In4PBi3 (Amm2) | LDA | average volume per atom 26.3 A^3/atom
TaWS4, sheet, -3% biaxial strain in its plane | PBE | density of states within about 0.2 eV of the Fermi energy 0.491 states/eV per atom | strain energy 31.15 meV/atom | average in-plane stress (tensile positive) -5.416 N/m
Ni (Fm-3m) | PBE | density of states within about 0.2 eV of the Fermi energy 1.673 states/eV per atom | ⟨v_F⟩ 2.822 10⁵ m/s | degree of spin polarisation around E_F -78.99 % | largest atomic spin magnetic moment 0.656 μ_B; vs measured: ordered moment = 0.6 μB (fcc, for Ni, 0 K, neutron diffraction)
YOs4P12 (Im-3) | PBEsol | average volume per atom 15.3 A^3/atom